Relaxed structures from a DFT study of the gas-phase addition MoOCl3 + SiH2Cl2 → Mo(SiH2ClO)Cl4

They can include metastable forms and fragments. Learned potentials proposed many of the starting structures.

A free molecule (5 Cl, 2 H, 1 Mo, 1 O and 1 Si atoms, doublet), relaxed in ωB97X-D3(BJ):
10
pbc="F F F"
Mo -0.973 -0.137 0.935
Cl 0.021 -1.374 2.506
Cl -0.953 -2.014 -0.41
Cl -1.169 1.541 2.474
Cl -3.197 -0.083 0.688
O 0.03 0.789 -0.214
Si 1.224 0.459 -1.35
H 0.589 -0.282 -2.45
H 1.782 1.767 -1.731
Cl 2.647 -0.665 -0.448
